Calculated properties

According to r²SCAN+rVV10, orthorhombic Bi2La4SeS in Imma has a volume-specific absorption cross-section σ_abs/V of a small sphere in H₂O (400–700 nm) of 12 μm²/μm³ and a volume-specific absorption cross-section σ_abs/V of a small sphere in H₂O (700–1350 nm) of 10 μm²/μm³.
According to DFT-r2SCAN, rhombohedral SrMg2Zn2Ge2 (strontium magnesium zinc germanide) in R-3m has a volume-specific absorption cross-section σ_abs/V of a small sphere in H₂O (400–700 nm) of 8.4 μm²/μm³ and a volume-specific absorption cross-section σ_abs/V of a small sphere in H₂O (700–1350 nm) of 3.7 μm²/μm³.
At the DFT-r2SCAN level, orthorhombic Ag2AsS3 in Imm2 shows a volume-specific absorption cross-section σ_abs/V of a small sphere in H₂O (400–700 nm) of 9.9 μm²/μm³ and a volume-specific absorption cross-section σ_abs/V of a small sphere in H₂O (700–1350 nm) of 6.9 μm²/μm³.
According to DFT-r2SCAN, monoclinic La-Zn-Sn compound La2ZnSn2 in C2/m has a volume-specific absorption cross-section σ_abs/V of a small sphere in H₂O (400–700 nm) of 13 μm²/μm³ and a volume-specific absorption cross-section σ_abs/V of a small sphere in H₂O (700–1350 nm) of 4.5 μm²/μm³.